DFT results

Ca3PbO5 (space group P-43m) was studied in DFT (LDA), where its cell volume per atom equals 15.7 Å³/atom.

YAgS2 (space group P-421m) was studied in DFT-PBEsol (remark: doubtful), where its ⟨ε∞⟩ equals 8.256, its κl,avg (300 K) equals 2.329 W/(m·K), its 300 K lattice thermal conductivity (LTC) transverse to the c axis equals 2.397 W/(m·K), its κL,c(300 K) equals 2.194 W/(m·K), its average lattice thermal conductivity of the isotopically pure crystal at 300 K equals 2.335 W/(m·K) and its directionally averaged long-wavelength refractive index equals 2.873.

ScAgGa (space group Imm2) was studied in DFT-r2SCAN (remark: doubtful: the average over energy may be far from the value at the Fermi level itself, and can even change the other way), where its DOS within ~0.4 eV of EF equals 0.504 states/eV per atom.

Within DFT-r2SCAN, ZrIrAgIn (space group F-43m) (remark: without LO-TO splitting) is found to have a maximum zone-center phonon frequency (no LO-TO splitting) of 176 cm-1.

HfPdCuIn (space group F-43m) was studied in DFT-PBEsol, where its elastic modulus C44 equals 80.01 GPa, its polycrystalline Poisson's ratio ν (Hill average) equals 0.370, its longitudinal sound velocity vl (polycrystalline) equals 4.242 km s⁻¹, its speed of sound (shear waves, polycrystal) equals 1.927 km s⁻¹ and its θD from the mean sound velocity equals 254.1 K.

Rh2PtNiAl4 (space group R-3m) was studied in DFT-HSE06, where its calculated bandgap equals 0.00 eV.

Within DFT-PBEsol, CsScGeBr3Cl3 (space group P1) is found to have a θD from the mean sound velocity of 118.5 K.

Within PET-OMAD-S (machine-learned potential), PbCdSnTe3 (space group P3m1) is found to have a B0 of 44 GPa.